Computed values

Calculations on a MgMnPd6(100) slab (I4mm) (7.8 Å film) with HSE06 (remark: doubtful: it includes the strain energy of another functional's geometry) yield a surface energy σ of 1.45 J/m^2.